Calculated properties

## Cs2TlAlF6 (Fm-3m)
HSE06 results
E_form: -3.1 eV atom⁻¹

## Li2W2P3Cl (R-3m)
r2SCAN results
E_form: -0.7 eV atom⁻¹

## Rb2AuAlAs2 (P42/m)
r2SCAN results
E_form: -0.7 eV atom⁻¹

## Tc2CoBe3 (P63/mmc)
r2SCAN results
E_form: -0.3 eV atom⁻¹

## KNbSe2 (P63/mmc)
r2SCAN+rVV10 results
E_form: -1.2 eV atom⁻¹

## Cu2BI5 (C2)
r2SCAN+rVV10 results
E_form: -0.1 eV atom⁻¹

## HoRu3B2 (P6/mmm)
PBE results
E_form: -0.5 eV atom⁻¹

## EuIrPt (Imma)
r2SCAN results
E_form: -0.8 eV atom⁻¹

## YAl(BO3)2 (R-3)
r2SCAN results
E_form: -3.2 eV atom⁻¹

## ZrTiS2 (P-6m2)
r2SCAN results
E_form: -1.7 eV atom⁻¹

## Li2HgSn (Fm-3m)
r2SCAN results
E_form: -0.3 eV atom⁻¹

## CsAuF4 (Immm)
HSE06 results
E_form: -1.8 eV atom⁻¹